formula & space group & experiment & theory & remark & result \\
\hline
Y$_{2}$Ga$_{3}$N$_{5}$ & #166 & - & MACE-MPA-0 (machine-learned potential) & - & single-crystal elastic constant C11 249.2 GPa; single-crystal elastic constant C12 127.1 GPa; single-crystal elastic constant C13 82.59 GPa; single-crystal elastic constant C33 324.4 GPa; single-crystal elastic constant C44 48.58 GPa \\
Hg$_{2}$SSe & #166 & - & SevenNet-0 (machine-learned potential) & - & single-crystal elastic constant C11 69.28 GPa; single-crystal elastic constant C12 49.31 GPa; single-crystal elastic constant C13 40.96 GPa; single-crystal elastic constant C33 79.13 GPa; single-crystal elastic constant C44 4.42 GPa \\
Pt$_{2}$Ag$_{2}$AlAs & #99 & - & PET-OMAD-S (machine-learned potential) & - & single-crystal elastic constant C11 143.9 GPa; single-crystal elastic constant C12 108.9 GPa; single-crystal elastic constant C13 95.55 GPa; single-crystal elastic constant C33 196.4 GPa; single-crystal elastic constant C44 -53.69 GPa \\
AuSbS$_{2}$ & #166 & - & PET-OMat-S (machine-learned potential) & - & single-crystal elastic constant C11 87.33 GPa; single-crystal elastic constant C12 76.75 GPa; single-crystal elastic constant C13 53.06 GPa; single-crystal elastic constant C33 76.80 GPa; single-crystal elastic constant C44 -24.37 GPa \\
MgLu2Ta & Fm-3m & - & DFT-PBEsol & doubtful: the cell is unstable against strain in DFT & single-crystal elastic constant C11 43.08 GPa; single-crystal elastic constant C12 80.86 GPa; single-crystal elastic constant C44 49.68 GPa \\
RbCuMgF$_{4}$ & #123 & - & SevenNet-0 (machine-learned potential) & doubtful: the cell is unstable against strain in DFT & single-crystal elastic constant C11 92.50 GPa; single-crystal elastic constant C12 47.58 GPa; single-crystal elastic constant C13 2.90 GPa; single-crystal elastic constant C33 57.03 GPa; single-crystal elastic constant C44 -14.76 GPa \\
SbBN$_{2}$ & #160 & - & MACE-MPA-0 (machine-learned potential) & - & single-crystal elastic constant C11 296.4 GPa; single-crystal elastic constant C12 187.0 GPa; single-crystal elastic constant C13 41.59 GPa; single-crystal elastic constant C33 439.6 GPa; single-crystal elastic constant C44 -10.40 GPa \\
InAl$_{2}$ & #164 & - & PET-OMAD-S (machine-learned potential) & - & single-crystal elastic constant C11 75.60 GPa; single-crystal elastic constant C12 48.53 GPa; single-crystal elastic constant C13 42.61 GPa; single-crystal elastic constant C33 87.94 GPa; single-crystal elastic constant C44 -18.29 GPa \\
Pt & #225 & C11 347 GPa (fcc), C12 251 GPa (fcc), C44 76.5 GPa (single crystal, 300 K) & GFN1-xTB (tight binding) & - & single-crystal elastic constant C11 194.8 GPa; single-crystal elastic constant C12 193.9 GPa; single-crystal elastic constant C44 -32.93 GPa \\
CdRuP$_{2}$ & #160 & - & PET-OMat-S (machine-learned potential) & - & single-crystal elastic constant C11 99.03 GPa; single-crystal elastic constant C12 105.6 GPa; single-crystal elastic constant C13 59.33 GPa; single-crystal elastic constant C33 97.33 GPa; single-crystal elastic constant C44 -13.09 GPa \\
Sc$_{2}$O$_{3}$ & #166 & - & PET-OMAD-S (machine-learned potential) & doubtful: the cell is unstable against strain in DFT & single-crystal elastic constant C11 71.17 GPa; single-crystal elastic constant C12 17.42 GPa; single-crystal elastic constant C13 -6.27 GPa; single-crystal elastic constant C33 24.63 GPa; single-crystal elastic constant C44 -20.77 GPa \\
TaWCo$_{6}$ & #187 & - & EAM (force field) & - & single-crystal elastic constant C11 128.0 GPa; single-crystal elastic constant C12 387.9 GPa; single-crystal elastic constant C13 144.1 GPa; single-crystal elastic constant C33 355.1 GPa; single-crystal elastic constant C44 47.17 GPa \\